Relaxed structures from a DFT study of an O vacancy holding one H in amorphous In-Ga-Sn oxide (In:Ga:Sn = 1:1:1)

They can include metastable forms and reference structures, such as a clean host or a free molecule. Learned potentials proposed many of the starting structures, and made any amorphous part.

A periodic cell (Ga19In19O95Sn19), relaxed in r2SCAN:
152
Lattice="12.4022 0 0 0 12.4022 0 0 0 12.4022" pbc="T T T"
O 9.035 2.214 0.015
O 1.699 4.601 0.057
In 9.698 4.322 0.163
O 2.486 7.607 0.162
O 12.311 7.249 0.292
O 3.616 10.462 0.299
O 3.641 2.652 0.388
O 6.386 10.244 0.625
Sn 7.33 1.398 0.673
Sn 1.606 2.674 0.758
O 10.314 9.63 0.846
O 1.243 0.495 1.019
Ga 10.66 7.779 0.978
Sn 5.123 3.99 1.103
Ga 11.763 0.744 1.169
O 7.56 7.374 1.203
Ga 4.963 11.354 1.153
O 11.969 2.573 1.529
In 1.318 6.228 1.514
O 4.839 7.676 1.591
In 3.04 9.092 1.727
Ga 9.167 11.247 1.651
O 4.052 0.308 2.013
O 6.108 2.445 2.009
O 9.136 4.487 2.166
In 6.609 8.97 2.241
O 10.684 12.14 2.236
O 7.868 0.346 2.291
O 3.552 4.699 2.271
O 6.052 5.313 2.48
O 1.967 2.553 2.727
Sn 7.964 6.106 2.742
O 9.884 7.173 2.654
O 12.292 7.836 2.686
O 0.144 4.987 2.836
O 8.455 10.027 2.807
O 1.679 10.345 2.753
In 2.09 0.058 2.939
O 2.546 7.404 2.928
O 4.734 10.072 2.889
Ga 5.038 1.392 3.067
Sn 4.322 6.385 3.211
Sn -0.001 2.861 3.584
O 0.39 0.8 3.906
Ga 2.879 3.711 3.925
Ga 9.324 3.682 3.936
Sn 11.524 6.376 3.928
O 7.53 7.861 3.879
O 10.537 2.289 3.969
Sn 0.738 9.109 4.011
Ga 7.746 0.815 4.079
Sn 9.462 8.916 4.18
O 4.278 2.523 4.332
O 7.774 2.632 4.343
O 11.276 9.982 4.251
O 5.956 0.464 4.399
In 11.042 12.261 4.37
O 8.215 5.19 4.534
Ga 4.018 10.459 4.612
O 3.334 5.322 4.689
O 3.391 12.221 4.651
O 10.764 4.776 4.935
O 5.069 7.169 4.936
O 9.004 12.197 4.862
O 1.305 3.491 4.986
O 0.539 7.385 5.064
O 10.216 7.33 5.266
O 2.344 9.67 5.28
Sn 4.542 1.105 5.832
Ga 6.995 3.521 5.807
In 6.697 8.266 5.824
O 8.561 9.633 5.816
O 5.338 9.95 5.752
Sn 9.456 5.672 6.322
Sn 4.125 5.985 6.393
O 5.751 4.671 6.527
O 11.099 11.778 6.498
O 8.566 3.84 6.701
O 6.161 2.075 6.778
Ga 0.985 7.291 6.802
Sn 9.037 11.458 6.763
O 7.857 6.733 6.927
O 11.962 2.199 7.037
O 3.213 2.079 7.077
In 1.301 3.507 7.067
O 2.791 7.424 7.106
Ga 2.129 10.023 7.127
O 1.594 11.768 7.274
O 4.449 12.144 7.272
O 0.561 5.653 7.371
O 7.098 11.758 7.361
O 9.016 1.013 7.516
O 3.107 4.665 7.541
O 0.549 9.004 7.495
Sn 5.529 10.541 7.742
O 6.658 8.944 7.838
Sn 12.256 0.353 7.861
In 10 2.877 7.921
O 5.195 6.796 7.921
O 10.31 5.013 8.092
Ga 6.778 5.906 8.247
O 3.674 9.799 8.211
In 4.628 3.385 8.26
Sn 7.201 1.114 8.444
O 9.552 10.356 8.38
In 2.967 0.513 8.502
O 10.368 7.796 8.47
Sn 11.38 9.53 8.702
In 8.421 8.559 8.755
Ga 1.267 5.608 9.086
In 3.716 7.687 9.056
O 1.129 1.12 9.218
O 5.398 1.513 9.243
O 0.905 3.834 9.188
O 6.165 4.481 9.242
O 12.032 11.331 9.297
O 10.953 1.745 9.513
O 8.232 2.585 9.564
O 7.988 6.615 9.567
In 10.586 6.163 9.876
O 5.621 10.816 9.869
O 2.798 6.012 10.037
O 0.2 6.822 9.953
O 2.214 8.943 10.011
O 7.926 12.339 9.995
O 3.565 3.141 10.134
Ga 12.172 2.96 10.275
Ga 7.194 3.76 10.566
O 3.149 12.285 10.554
O 11.37 9.078 10.673
In 3.783 10.192 10.669
In 9.575 0.905 10.814
O 4.855 8.163 10.839
O 8.022 9.135 10.805
O 10.957 4.256 10.93
In 1.022 12.319 11.055
In 4.521 1.537 11.172
Ga 3.093 4.562 11.151
Sn 7.155 10.889 11.216
Sn 0.868 8.262 11.269
O 0.688 2.032 11.532
In 7.838 7.106 11.59
O 7.824 4.933 11.809
O 6.204 2.846 11.908
O 11.284 12.31 11.888
O 9.878 6.653 12.012
O 0.821 10.294 12.018
Ga 11.37 10.408 11.992
O 4.596 5.34 12.078
Ga 4.305 7.174 12.244
O 5.865 0.194 12.255
O 8.575 11.876 12.387

A periodic cell (Ga19HIn19O94Sn19, charge +1), relaxed in r2SCAN:
152
Lattice="12.4022 0 0 0 12.4022 0 0 0 12.4022" pbc="T T T"
O 1.699 4.57 0.046
In 9.683 4.354 0.145
O 2.502 7.593 0.146
O 12.34 7.195 0.274
O 3.632 10.466 0.289
O 3.662 2.646 0.391
O 6.4 10.255 0.644
Sn 7.34 1.423 0.677
Sn 1.625 2.64 0.743
O 10.33 9.595 0.865
O 1.274 0.475 1.014
Ga 10.724 7.758 1.037
Sn 5.124 4 1.109
Ga 11.796 0.707 1.171
O 7.54 7.366 1.237
Ga 4.971 11.355 1.158
O 11.986 2.542 1.512
In 1.345 6.186 1.495
O 4.828 7.673 1.598
In 3.027 9.096 1.696
Ga 9.168 11.249 1.66
O 4.069 0.311 2.011
O 6.128 2.468 2.018
O 9.094 4.478 2.178
O 10.699 12.119 2.236
O 7.897 0.374 2.295
O 3.539 4.718 2.261
In 6.596 8.969 2.257
O 6.041 5.311 2.519
O 1.98 2.551 2.717
O 9.865 7.134 2.691
O 12.243 7.833 2.658
O 1.67 10.339 2.736
O 0.131 4.969 2.829
Sn 7.942 6.1 2.775
O 8.448 10.024 2.808
In 2.114 0.042 2.941
O 2.509 7.425 2.914
O 4.731 10.063 2.89
Ga 5.051 1.401 3.062
Sn 4.291 6.4 3.217
Sn 0.02 2.827 3.557
O 0.405 0.778 3.894
Ga 2.878 3.708 3.927
Ga 9.341 3.659 3.9
Sn 11.526 6.357 3.913
O 7.535 7.847 3.908
O 10.557 2.283 3.961
Sn 0.753 9.083 3.982
Ga 7.763 0.813 4.091
Sn 9.464 8.932 4.18
O 11.288 9.965 4.25
O 4.275 2.521 4.322
O 5.972 0.475 4.391
O 7.835 2.623 4.428
In 11.062 12.231 4.362
O 8.195 5.147 4.613
Ga 4.027 10.447 4.614
O 3.26 5.344 4.677
O 3.408 12.21 4.657
O 9.019 12.167 4.848
O 10.715 4.777 4.947
O 5.048 7.156 4.945
O 1.296 3.465 4.981
O 0.545 7.357 5.029
O 10.244 7.36 5.279
O 2.355 9.646 5.261
Sn 4.555 1.107 5.827
Ga 6.982 3.535 5.842
In 6.676 8.253 5.838
O 8.57 9.616 5.835
O 5.354 9.946 5.757
Sn 9.43 5.772 6.257
Sn 4.076 5.969 6.386
O 5.586 4.553 6.46
O 11.104 11.77 6.494
O 6.191 2.041 6.773
H 8.325 3.797 6.755
Ga 0.942 7.266 6.784
Sn 9.052 11.45 6.752
O 7.779 6.662 6.917
O 11.934 2.169 7.047
O 3.224 2.087 7.07
In 1.27 3.475 7.054
O 2.745 7.405 7.113
Ga 2.138 9.993 7.108
O 1.623 11.749 7.253
O 4.486 12.15 7.277
O 8.986 1.062 7.44
O 0.452 5.644 7.359
O 7.135 11.731 7.394
O 0.535 8.992 7.458
O 3.017 4.693 7.578
Sn 5.542 10.531 7.747
Sn 12.29 0.311 7.846
O 5.165 6.782 7.905
O 6.667 8.918 7.86
In 10.013 2.807 7.973
O 10.046 4.915 7.994
In 4.604 3.41 8.248
O 3.686 9.784 8.195
Sn 7.191 1.112 8.44
Ga 6.766 6.018 8.368
O 10.345 7.767 8.444
O 9.597 10.373 8.388
In 2.988 0.508 8.492
Sn 11.406 9.499 8.701
In 8.435 8.64 8.816
Ga 1.307 5.585 9.026
In 3.7 7.688 9.052
O 1.142 1.112 9.194
O 5.398 1.538 9.241
O 0.865 3.826 9.158
O 6.174 4.506 9.217
O 12.08 11.298 9.293
O 10.956 1.707 9.547
O 8.229 2.622 9.493
O 8.014 6.686 9.604
In 10.592 6.146 9.838
O 0.207 6.799 9.902
O 5.63 10.819 9.869
O 2.788 6.019 10.047
O 2.207 8.944 9.992
O 7.935 12.369 10.004
O 3.563 3.152 10.131
Ga 12.178 2.946 10.279
Ga 7.194 3.765 10.547
O 3.155 12.281 10.545
O 11.368 9.039 10.665
In 3.785 10.188 10.661
O 4.861 8.162 10.825
O 8.041 9.176 10.848
In 9.606 0.859 10.864
O 10.916 4.251 10.86
In 1.027 12.286 11.031
In 4.528 1.542 11.166
Ga 3.098 4.57 11.152
Sn 0.881 8.217 11.249
Sn 7.145 10.924 11.235
O 0.694 2.005 11.52
In 7.885 7.142 11.639
O 7.821 4.956 11.777
O 6.218 2.854 11.9
O 11.31 12.264 11.895
O 0.835 10.246 12.014
Ga 11.387 10.358 12.006
O 4.605 5.34 12.077
O 9.903 6.627 12.063
Ga 4.323 7.176 12.238
O 5.885 0.202 12.253
O 9.038 2.237 12.397
O 8.593 11.882 12.395

A periodic cell (Ga19HIn19O94Sn19, charge +1), relaxed in HSE06:
152
Lattice="12.4022 0 0 0 12.4022 0 0 0 12.4022" pbc="T T T"
In 9.658 4.354 0.127
O 1.721 4.582 0.083
O 2.491 7.605 0.152
O 12.336 7.252 0.287
O 3.637 10.433 0.295
O 3.66 2.642 0.387
O 6.396 10.274 0.641
Sn 7.322 1.423 0.681
Sn 1.636 2.65 0.757
O 10.344 9.618 0.84
O 1.281 0.484 1.026
Ga 10.696 7.779 1.002
Sn 5.129 3.99 1.111
Ga 4.957 11.354 1.149
Ga 11.81 0.711 1.187
O 7.556 7.375 1.215
O 12.006 2.542 1.513
In 1.315 6.214 1.502
O 4.84 7.662 1.598
In 3.047 9.073 1.723
Ga 9.172 11.262 1.653
O 4.063 0.292 2.03
O 6.107 2.451 2.017
O 9.107 4.509 2.155
In 6.601 8.97 2.23
O 10.696 12.133 2.239
O 7.898 0.39 2.289
O 3.597 4.669 2.297
O 6.069 5.32 2.486
O 1.974 2.569 2.723
O 9.879 7.168 2.673
O 12.275 7.835 2.682
O 0.125 4.989 2.839
Sn 7.953 6.119 2.756
O 8.459 10.019 2.782
O 1.69 10.319 2.757
In 2.109 0.026 2.95
O 2.543 7.372 2.893
O 4.731 10.045 2.895
Ga 5.038 1.391 3.074
Sn 4.313 6.37 3.212
Sn 0.029 2.841 3.548
O 0.393 0.78 3.868
Ga 2.885 3.696 3.948
Ga 9.342 3.686 3.885
Sn 11.523 6.379 3.913
O 7.531 7.859 3.881
O 10.571 2.327 3.951
Sn 0.731 9.099 4.001
Ga 7.761 0.832 4.082
Sn 9.456 8.94 4.163
O 11.278 9.971 4.243
O 4.257 2.487 4.345
O 5.976 0.485 4.397
O 7.84 2.641 4.422
In 11.057 12.242 4.359
O 8.22 5.173 4.577
Ga 4.02 10.432 4.614
O 3.274 5.334 4.68
O 3.415 12.197 4.661
O 10.718 4.81 4.946
O 5.064 7.124 4.94
O 9.021 12.201 4.85
O 1.29 3.451 4.989
O 0.518 7.382 5.051
O 10.218 7.369 5.26
O 2.337 9.643 5.27
Sn 4.558 1.086 5.843
In 6.678 8.252 5.816
O 8.553 9.644 5.789
O 5.34 9.931 5.762
Ga 6.975 3.502 5.859
Sn 9.418 5.772 6.237
Sn 4.085 5.95 6.384
O 5.582 4.527 6.458
O 11.094 11.792 6.477
H 8.324 3.81 6.742
Sn 9.045 11.456 6.736
O 6.199 2.009 6.772
Ga 0.957 7.259 6.789
O 7.77 6.649 6.896
O 3.239 2.059 7.092
O 11.942 2.157 7.09
In 1.257 3.489 7.058
O 2.756 7.384 7.112
Ga 2.137 9.977 7.119
O 1.617 11.731 7.262
O 4.49 12.138 7.295
O 0.468 5.647 7.384
O 7.139 11.719 7.414
O 8.985 1.056 7.454
O 0.538 8.976 7.488
O 3.025 4.666 7.556
Sn 5.542 10.516 7.746
Sn 12.293 0.292 7.84
O 6.675 8.915 7.832
O 5.155 6.768 7.902
In 10.012 2.797 7.991
O 10.032 4.907 7.973
O 3.69 9.768 8.192
In 4.595 3.402 8.257
O 9.591 10.338 8.332
Sn 7.195 1.1 8.447
Ga 6.758 6.016 8.354
In 2.976 0.486 8.493
O 10.333 7.765 8.485
Sn 11.393 9.493 8.696
In 8.419 8.644 8.821
Ga 1.296 5.576 9.055
In 3.698 7.673 9.052
O 1.132 1.064 9.211
O 0.854 3.818 9.162
O 6.173 4.499 9.198
O 5.42 1.552 9.252
O 12.024 11.297 9.265
O 8.215 2.617 9.485
O 10.935 1.74 9.589
O 7.97 6.711 9.593
In 10.606 6.143 9.839
O 0.211 6.79 9.938
O 5.634 10.795 9.874
O 2.793 6.001 10.04
O 2.223 8.934 10.003
O 7.942 12.365 10.012
O 3.575 3.16 10.142
Ga 12.175 2.951 10.302
Ga 7.179 3.756 10.533
O 3.171 12.276 10.542
O 11.396 9.057 10.656
In 3.792 10.175 10.669
O 4.84 8.146 10.825
O 8.032 9.185 10.843
In 9.597 0.863 10.881
O 10.926 4.272 10.881
In 1.047 12.308 11.053
In 4.529 1.55 11.16
Ga 3.104 4.57 11.171
Sn 0.885 8.237 11.25
Sn 7.145 10.928 11.235
O 0.732 2.025 11.525
In 7.888 7.142 11.621
O 7.834 4.961 11.731
O 6.215 2.868 11.915
O 11.313 12.286 11.903
O 9.9 6.644 12.035
O 0.842 10.285 11.979
Ga 11.4 10.383 11.986
O 4.596 5.339 12.1
Ga 4.307 7.174 12.245
O 5.878 0.214 12.255
O 9.004 2.24 12.393
O 8.582 11.886 12.395

A periodic cell (Ga19In19O95Sn19), relaxed in HSE06:
152
Lattice="12.4022 0 0 0 12.4022 0 0 0 12.4022" pbc="T T T"
O 9.001 2.211 0.01
In 9.678 4.307 0.149
O 1.721 4.619 0.097
O 2.475 7.62 0.172
O 12.305 7.315 0.31
O 3.617 10.435 0.307
O 3.638 2.655 0.387
O 6.377 10.259 0.617
Sn 7.311 1.394 0.679
Sn 1.615 2.694 0.773
O 10.322 9.66 0.806
Ga 10.619 7.805 0.924
O 1.249 0.505 1.03
Sn 5.13 3.981 1.11
Ga 4.947 11.354 1.149
Ga 11.774 0.751 1.185
O 7.58 7.377 1.176
O 11.987 2.576 1.529
In 1.288 6.264 1.526
O 4.854 7.669 1.592
Ga 9.174 11.258 1.635
In 3.058 9.074 1.754
O 4.044 0.293 2.034
O 6.086 2.428 2.01
O 9.151 4.516 2.146
In 6.617 8.968 2.207
O 10.677 12.156 2.239
O 7.867 0.359 2.287
O 3.611 4.655 2.308
O 6.082 5.324 2.449
O 9.905 7.21 2.625
O 1.96 2.575 2.733
Sn 7.982 6.125 2.721
O 12.341 7.833 2.719
O 0.137 5.006 2.847
O 8.468 10.021 2.771
O 1.699 10.328 2.78
In 2.085 0.044 2.948
O 2.586 7.358 2.909
O 4.734 10.06 2.892
Ga 5.023 1.385 3.085
Sn 4.349 6.36 3.209
Sn 0.009 2.88 3.573
O 7.527 7.872 3.844
O 0.377 0.806 3.876
Ga 2.887 3.704 3.946
Ga 9.324 3.708 3.932
Sn 11.523 6.4 3.931
O 10.553 2.339 3.964
Sn 0.724 9.124 4.036
Ga 7.74 0.834 4.068
Sn 9.459 8.926 4.154
O 11.272 9.989 4.239
O 7.77 2.651 4.334
O 5.957 0.477 4.412
O 4.256 2.493 4.359
In 11.037 12.272 4.367
O 8.246 5.22 4.502
Ga 4.011 10.45 4.611
O 3.354 5.314 4.694
O 3.394 12.211 4.659
O 10.773 4.818 4.946
O 5.089 7.143 4.932
O 9.005 12.235 4.863
O 1.301 3.481 4.994
O 0.511 7.409 5.094
O 10.193 7.348 5.239
O 2.328 9.668 5.292
Ga 7.001 3.492 5.83
In 6.706 8.271 5.796
O 8.539 9.664 5.756
O 5.324 9.939 5.753
Sn 4.54 1.087 5.852
Sn 9.452 5.675 6.309
Sn 4.138 5.971 6.392
O 5.779 4.673 6.53
O 11.084 11.803 6.478
O 8.606 3.823 6.651
Sn 9.025 11.463 6.743
O 6.158 2.059 6.787
Ga 0.996 7.278 6.813
O 7.856 6.722 6.908
O 3.216 2.047 7.105
O 11.973 2.183 7.079
In 1.296 3.512 7.072
O 2.796 7.4 7.111
Ga 2.124 10.003 7.141
O 1.579 11.745 7.289
O 4.452 12.135 7.293
O 0.575 5.648 7.401
O 7.094 11.747 7.375
O 9.006 1.003 7.527
O 3.125 4.631 7.509
O 0.548 8.984 7.527
Sn 5.525 10.525 7.737
O 6.664 8.942 7.802
Sn 12.248 0.33 7.863
In 9.996 2.869 7.92
O 5.181 6.787 7.92
O 10.278 5.015 8.095
Ga 6.761 5.9 8.225
O 3.676 9.783 8.209
In 4.618 3.37 8.279
O 9.536 10.31 8.31
In 2.946 0.484 8.506
Sn 7.199 1.095 8.454
O 10.351 7.79 8.51
Sn 11.358 9.52 8.691
In 8.4 8.552 8.758
Ga 1.264 5.591 9.116
In 3.713 7.673 9.06
O 1.111 1.057 9.247
O 0.9 3.818 9.189
O 6.165 4.465 9.223
O 5.418 1.521 9.261
O 11.945 11.327 9.266
O 10.929 1.779 9.542
O 8.215 2.571 9.558
O 7.923 6.638 9.552
In 10.607 6.153 9.874
O 5.626 10.789 9.872
O 2.808 5.99 10.032
O 0.21 6.806 9.991
O 2.229 8.934 10.025
O 7.934 12.327 9.999
O 3.574 3.149 10.151
Ga 12.17 2.959 10.293
Ga 7.18 3.749 10.553
O 3.169 12.281 10.556
O 11.402 9.092 10.659
In 3.792 10.179 10.681
In 9.563 0.912 10.82
O 4.833 8.149 10.843
O 8.014 9.14 10.798
O 10.976 4.269 10.96
In 1.059 12.348 11.104
In 4.521 1.545 11.173
Ga 3.103 4.564 11.176
Sn 7.157 10.886 11.213
Sn 0.871 8.279 11.269
O 0.73 2.057 11.539
In 7.839 7.099 11.566
O 7.849 4.932 11.761
O 6.204 2.86 11.926
O 11.286 12.337 11.894
O 9.876 6.676 11.965
O 0.827 10.334 11.983
Ga 11.383 10.437 11.958
O 4.591 5.341 12.104
O 5.852 0.209 12.263
Ga 4.29 7.174 12.255
O 8.557 11.882 12.385

A periodic cell (Ga19HIn19O94Sn19, charge -1), relaxed in r2SCAN:
152
Lattice="12.4022 0 0 0 12.4022 0 0 0 12.4022" pbc="T T T"
O 9.031 2.147 0.019
O 2.531 7.634 0.103
In 9.762 4.161 0.329
O 12.392 7.282 0.332
O 3.6 10.499 0.296
O 3.631 2.659 0.413
Sn 7.305 1.447 0.729
O 6.36 10.256 0.664
Sn 1.576 2.695 0.772
O 10.271 9.629 0.827
Ga 10.723 7.781 1.049
O 1.193 0.53 1.069
Sn 5.072 4.02 1.121
Ga 11.721 0.769 1.194
O 7.494 7.286 1.249
Ga 4.941 11.358 1.209
In 1.475 6.164 1.384
O 11.877 2.625 1.529
O 4.806 7.71 1.589
Ga 9.164 11.249 1.633
In 2.993 9.138 1.709
O 4.006 0.322 2.029
O 6.062 2.474 2.045
O 8.808 4.178 2.156
O 3.451 4.795 2.208
O 10.677 12.119 2.238
O 7.842 0.355 2.318
In 6.607 8.927 2.251
O 9.909 6.634 2.371
O 5.963 5.317 2.517
O 1.889 2.616 2.728
O 0.33 5.093 2.718
O 11.931 8.068 2.7
O 1.633 10.389 2.738
Sn 7.94 5.996 2.807
O 8.437 10.033 2.795
O 2.47 7.472 2.885
O 4.709 10.089 2.889
In 2.037 0.106 2.994
Ga 4.982 1.415 3.082
Sn 4.263 6.44 3.205
Sn 12.26 2.966 3.637
Sn 11.474 6.33 3.747
O 10.44 2.081 3.945
Ga 9.282 3.565 3.916
Ga 2.788 3.753 3.918
O 7.567 7.828 3.872
O 0.382 0.889 3.968
Sn 0.656 9.168 3.979
Ga 7.709 0.762 4.127
Sn 9.502 9.095 4.226
O 4.192 2.547 4.322
O 5.902 0.475 4.406
O 10.922 4.497 4.424
O 11.302 10.164 4.367
In 10.998 12.386 4.397
O 7.799 2.532 4.527
O 8.152 5.019 4.596
Ga 4.006 10.479 4.614
O 3.294 5.356 4.667
O 3.367 12.238 4.678
O 5.051 7.186 4.929
O 0.51 7.377 4.936
O 8.947 12.079 4.867
O 1.255 3.528 5.008
O 10.206 7.389 5.012
O 2.318 9.68 5.254
O 5.348 9.941 5.727
Sn 4.527 1.153 5.841
Ga 7.121 3.719 5.82
In 6.733 8.221 5.829
O 8.575 9.606 5.904
Sn 4.107 5.99 6.378
O 5.719 4.69 6.525
O 11.051 11.833 6.55
Ga 0.969 7.272 6.67
O 6.111 2.141 6.825
Sn 9.878 6.202 6.835
Sn 9.02 11.465 6.8
H 8.376 3.671 6.892
O 7.871 6.701 6.972
O 3.173 2.089 7.091
O 11.897 2.227 7.072
In 1.287 3.473 7.077
O 2.745 7.407 7.072
Ga 2.093 10.038 7.086
O 0.445 5.689 7.347
O 1.571 11.78 7.285
O 4.438 12.16 7.263
O 0.509 8.985 7.422
O 7.079 11.766 7.357
O 8.965 1.049 7.499
O 3.071 4.675 7.529
Sn 5.504 10.54 7.709
O 6.646 8.957 7.836
Sn 12.239 0.368 7.883
O 5.152 6.818 7.91
In 9.944 2.855 8.003
In 4.652 3.398 8.228
O 3.644 9.802 8.16
Ga 6.746 5.982 8.303
Sn 7.141 1.119 8.44
O 10.311 7.711 8.393
O 9.561 10.334 8.413
In 2.966 0.519 8.514
O 10.035 4.886 8.514
Sn 11.389 9.511 8.67
In 8.358 8.634 8.875
Ga 1.255 5.636 9.028
In 3.68 7.732 9.025
O 1.117 1.145 9.213
O 0.847 3.87 9.174
O 6.195 4.487 9.24
O 5.349 1.485 9.267
O 12.036 11.317 9.3
O 10.938 1.752 9.575
O 8.195 2.546 9.57
O 7.819 6.75 9.638
O 0.199 6.838 9.943
O 5.594 10.831 9.857
O 2.784 6.042 9.984
O 2.18 8.993 9.979
O 7.907 12.312 9.967
O 3.583 3.16 10.107
In 10.646 6.096 10.143
Ga 12.188 2.958 10.316
Ga 7.242 3.788 10.575
O 11.354 9.061 10.626
O 3.122 12.301 10.566
In 3.767 10.215 10.671
In 9.548 0.849 10.828
O 4.832 8.212 10.803
O 8.012 9.196 10.891
Ga 3.116 4.596 11.085
In 1 12.312 11.064
In 4.513 1.565 11.195
O 11.106 4.234 11.182
Sn 7.1 10.93 11.249
Sn 0.873 8.28 11.261
O 0.731 2.009 11.534
O 8.053 4.922 11.725
In 7.881 7.115 11.664
O 6.217 2.914 11.94
O 11.274 12.3 11.893
O 9.925 6.82 11.973
O 0.786 10.286 12.017
Ga 11.33 10.392 11.973
O 4.604 5.371 12.054
Ga 4.351 7.215 12.222
O 5.856 0.225 12.284
O 1.712 4.572 12.343
O 8.551 11.879 12.39

A periodic cell (Ga19HIn19O94Sn19, charge -1), relaxed in HSE06:
152
Lattice="12.4022 0 0 0 12.4022 0 0 0 12.4022" pbc="T T T"
O 8.998 2.114 0.033
O 2.533 7.661 0.112
In 9.755 4.102 0.319
O 0.001 7.309 0.298
O 3.604 10.497 0.312
O 3.641 2.671 0.428
O 6.354 10.266 0.639
Sn 7.27 1.468 0.752
Sn 1.598 2.752 0.797
O 10.334 9.661 0.799
Ga 10.732 7.802 0.992
O 1.211 0.543 1.076
Sn 5.074 4.03 1.138
Ga 11.744 0.778 1.238
O 7.496 7.276 1.203
Ga 4.943 11.369 1.208
In 1.456 6.219 1.39
O 11.892 2.634 1.533
O 4.819 7.71 1.596
Ga 9.203 11.231 1.594
In 3.018 9.136 1.733
O 4.003 0.318 2.054
O 6.033 2.481 2.066
O 8.816 4.195 2.134
O 3.493 4.77 2.248
In 6.616 8.918 2.199
O 10.655 12.151 2.247
O 7.816 0.361 2.306
O 9.927 6.649 2.3
O 5.986 5.336 2.494
O 1.873 2.65 2.738
O 0.352 5.132 2.719
O 11.997 8.063 2.663
O 8.464 10.013 2.738
Sn 7.959 6.019 2.776
O 1.645 10.373 2.755
O 2.513 7.452 2.878
O 4.707 10.096 2.885
In 2.038 0.087 3.001
Ga 4.958 1.424 3.11
Sn 4.284 6.426 3.211
Sn 12.259 2.993 3.622
Sn 11.458 6.362 3.71
O 7.533 7.836 3.821
O 0.361 0.886 3.899
Ga 9.283 3.584 3.897
Ga 2.778 3.761 3.944
O 10.456 2.108 3.958
Sn 0.63 9.175 3.983
Ga 7.69 0.78 4.112
Sn 9.49 9.133 4.201
O 10.925 4.517 4.339
O 11.285 10.177 4.329
In 10.979 0.017 4.4
O 5.889 0.505 4.431
O 4.152 2.53 4.358
O 7.806 2.547 4.525
O 8.151 5.032 4.553
Ga 3.986 10.476 4.611
O 3.313 5.352 4.68
O 3.358 12.235 4.69
O 5.05 7.177 4.932
O 0.478 7.395 4.944
O 10.18 7.442 4.895
O 8.93 12.113 4.864
O 1.234 3.512 5.021
O 2.282 9.682 5.255
O 5.324 9.947 5.718
Ga 7.14 3.74 5.813
In 6.732 8.226 5.797
O 8.515 9.651 5.823
Sn 4.506 1.149 5.871
Sn 4.11 5.987 6.387
O 5.79 4.755 6.547
O 11.018 11.861 6.517
Ga 0.956 7.244 6.668
O 6.071 2.159 6.842
Sn 9.885 6.128 6.828
Sn 8.996 11.473 6.782
H 8.387 3.691 6.896
O 7.878 6.747 6.989
O 3.135 2.042 7.135
In 1.287 3.457 7.089
O 2.729 7.386 7.076
Ga 2.069 9.992 7.097
O 11.916 2.184 7.158
O 1.537 11.731 7.313
O 4.427 12.166 7.294
O 0.501 5.647 7.358
O 0.48 8.946 7.447
O 7.063 11.78 7.359
O 8.958 1.05 7.518
O 3.116 4.62 7.494
Sn 5.49 10.542 7.692
O 6.622 8.97 7.789
Sn 12.217 0.31 7.903
O 5.125 6.817 7.913
In 9.946 2.835 8.08
O 3.64 9.79 8.141
Ga 6.71 5.938 8.241
In 4.648 3.366 8.255
O 9.502 10.239 8.305
In 2.921 0.468 8.532
Sn 7.141 1.116 8.453
O 10.294 7.671 8.468
O 10.022 4.844 8.594
Sn 11.326 9.463 8.658
In 8.308 8.554 8.826
Ga 1.267 5.61 9.046
In 3.682 7.735 9.027
O 0.86 3.841 9.19
O 6.181 4.462 9.234
O 1.079 1.014 9.292
O 5.376 1.492 9.296
O 11.855 11.288 9.254
O 8.175 2.531 9.579
O 7.693 6.737 9.631
O 10.917 1.788 9.669
O 5.6 10.813 9.857
O 2.808 6.024 9.966
O 0.23 6.822 9.954
O 2.212 8.999 9.986
O 7.92 12.299 9.966
O 3.598 3.166 10.136
In 10.684 6.076 10.155
Ga 12.196 2.965 10.362
Ga 7.242 3.795 10.565
O 11.415 9.072 10.619
O 3.169 12.307 10.587
In 3.792 10.208 10.695
O 4.812 8.214 10.813
O 8.006 9.18 10.842
In 9.547 0.814 10.861
Ga 3.141 4.61 11.103
In 4.526 1.582 11.205
Sn 0.892 8.294 11.239
Sn 7.121 10.905 11.223
In 1.088 12.36 11.196
O 11.166 4.256 11.262
O 0.819 2.063 11.551
In 7.897 7.102 11.626
O 8.122 4.913 11.677
O 9.933 6.902 11.9
Ga 11.375 10.425 11.928
O 11.308 12.329 11.92
O 6.228 2.95 11.974
O 0.823 10.324 11.981
O 4.609 5.383 12.08
Ga 4.346 7.223 12.236
O 5.859 0.251 12.303
O 1.756 4.615 12.382
O 8.569 11.833 12.367
